Computed values

r²SCAN ΔSCF run on 3C-GaP, copper on the gallium site, charge -2, atom: P with 1 Cu at 2.27 Å and 3 Ga at 2.32 Å, 2.3 Å from the defect (remark: such values missed their lab check, which had only other elements; one k-point can split like atoms by about 0.3 eV) finished: P 2p core-level shift (CLS) referenced to the ideal bulk crystal = -1.04 eV, initial-state P 2p binding-energy shift with respect to the pristine crystal = -1.07 eV, final-state term of the P 2p CLS (referenced to the defect-free bulk) = 0.03 eV
PBE0-D3(BJ)/SMD//B3LYP-D4 run on breaking of the Si-N bond by H2F3⁻(aq) in SiN_x modeled as the cluster Si(NH2)2(OH)-NH2, 3 added explicit waters, c(etchant) = 1 mol/L, along the associative path (remark: this method missed its lab check; the change with temperature is unreliable; ωB97M-V's Si-N barriers are far below those from measured etch rates) finished: per-bond log10 TST rate (rate in s⁻¹) for 1 M etchant at T = 80 °C = 9.0
HISS run on an O vacancy with added 2 F near the interface of orthorhombic HfO2(100) on amorphous SiO2, 0.7 Å into the orthorhombic HfO2 from interface 1 (remark: one site in one model; one charge is only metastable; includes a wider rearrangement of the stack; the same calculation in HSE06 missed its lab check) finished: ε(0/-1) − E_VBM (orthorhombic HfO2) = 7.33 eV
r²SCAN+rVV10//rev-vdW-DF2 run on Mo(C6H6)(CO)3 adsorbed on Mo(110) precovered with 9.1 CO per nm², 1.75 nm² cell (remark: the same calculation in rev-vdW-DF2 missed its lab check on clean surfaces; it may split as it lands) finished: E_ads − E_ads(clean surface), positive if weaker = 0.52 eV
rev-vdW-DF2 run on Si3H8 adsorbed on Si-terminated Mo3Si(110) precovered with 5.9 I per nm², 1.35 nm² cell (remark: this method missed its lab check on clean surfaces; it may split as it lands) finished: E_ads (negative if bound) = -0.37 eV
HSE run on HfZrO4 (space group Pc, no. 7), oxygen divacancy (Vac_O–Vac_O), first O site with 2 Hf and 1 Zr neighbours (average 2.11 Å), second O site with 2 Hf and 2 Zr neighbours (average 2.19 Å), total moment 1 μB in the +3 charge state and 0 μB in the +2 state, +3 state in a metastable structure (remark: one charge is never the lowest (negative U); the pair isn't bound at some charges; such energies were too low in their lab check) finished: Eem for electron capture at q = +3 (vertical, if radiative) = 1.10 eV, vertical optical transition energy for electron ionization at q = +2 = 3.07 eV
DD-r²SCAN run on monoclinic Ga2O3, iron–germanium complex (Fe_Ga–Ge_Ga), most favourable atomic arrangement for each defect charge (remark: the supercell may bias an open shell's anisotropy; not checked against measurements) finished: P_min (q = 0), lowest principal value of the elastic dipole tensor Pij (P > 0 for expansion) = 3.3 eV, intermediate principal elastic dipole component, charge 0 (sign convention: positive = expansive) = 4.9 eV, elastic dipole tensor, max. principal value (q = 0, > 0 for expansion) = 6.0 eV
r²SCAN run on non-crystalline In-Zn oxide of metal composition In:Zn = 1:5, O atom (bonded to 4 Zn; 3.48 Å from the defect) at an O vacancy (charge 0; the missing O was bonded to 4 Zn; nearest metals Zn at 1.6 Å, Zn at 1.8 Å, Zn at 1.8 Å, Zn at 2.2 Å and Zn at 2.7 Å) (remark: not checked against measurements; a learned potential made the glass; it may ionize in a larger cell; with the core hole its sign may differ) finished: O 1s binding energy shift in the initial-state approximation, relative to the O mean in the pristine film = 0.07 eV, ΔEB(O 1s, initial state) with respect to the same site in the defect-free cell = -0.01 eV